## amorphous InGaZnO4 of low density (5.53 g/cm³), Zn atom (bonded to 4 O at 1.96 to 2.09 Å), defect-free, quenched sample 7
r2SCAN with semicore states results
remark: such values missed their lab check; a learned potential made the glass
quadrupole coupling C_Q of ⁶⁷Zn: -27.4 MHz